First-principles data

With SevenNet-l3i5 (machine-learned potential), we obtain for WGeSi (I4mm) a B<sub>0</sub> of 216 GPa. Calculations on Pb<sub>3</sub>SnSeTe<sub>3</sub> (P4/mmm) with GGA-PBEsol yield a B<sub>0</sub> of 48 GPa. Calculations on BiGaO<sub>3</sub> (P6<sub>3</sub>/mmc) with GGA-PBEsol yield a B<sub>0</sub> of 156 GPa. With GGA-PBE, we obtain for Sc<sub>2</sub>Ru<sub>3</sub>Ni<sub>3</sub>C<sub>2</sub> (P-4m2) a B<sub>0</sub> of 210 GPa. Calculations on ordered Hf<sub>0.4</sub>Zr<sub>0.6</sub>O<sub>2</sub> (I4/mmm) with MACE-MPA-0 (machine-learned potential) yield a B<sub>0</sub> of 237 GPa. With EAM (force field), we obtain for Co<sub>3</sub>Pt<sub>2</sub>Ni<sub>3</sub> (P4mm) a B<sub>0</sub> of 201 GPa. Calculations on ordered Hf<sub>0.5</sub>Zr<sub>0.5</sub>Si<sub>0.5</sub>Ge<sub>0.5</sub> (Pmma) (cell parameters taken from HfTiSiGe) with MACE-MPA-0 (machine-learned potential) yield a B<sub>0</sub> of 188 GPa. With SevenNet-0 (machine-learned potential), we obtain for cubic GeTiO<sub>3</sub> a B<sub>0</sub> of 207 GPa. Calculations on magnesium dichloride (Pnnm) with PET-OMAD-S (machine-learned potential) yield a B<sub>0</sub> of 33 GPa. Calculations on Ga3AlN3Sb (P3m1) with MACE-MPA-0 (machine-learned potential) yield a B<sub>0</sub> of 72 GPa. Calculations on HfCr<sub>3</sub>N<sub>4</sub> (Cmmm) with MACE-MPA-0 (machine-learned potential) yield a B<sub>0</sub> of 209 GPa. Calculations on Al<sub>3</sub>As<sub>2</sub>P (P3m1) with PBE+D3 yield a B<sub>0</sub> of 74 GPa. With PET-MAD-S 1.6 (machine-learned potential), we obtain for InGa<sub>3</sub>Al<sub>2</sub>N<sub>6</sub> (P3m1) a B<sub>0</sub> of 183 GPa. With AM05, we obtain for tin (Pm-3m) a B<sub>0</sub> of 53 GPa. When Sn (I41/amd) is measured, the bulk modulus is 53 GPa. Calculations on Mo<sub>3</sub>Co<sub>2</sub>Ni (Cmmm) with PET-OMat-S (machine-learned potential) yield a B<sub>0</sub> of 241 GPa. Calculations on CaMg4Yb (P-6m2) with PET-OMat-S (machine-learned potential) yield a B<sub>0</sub> of 35 GPa.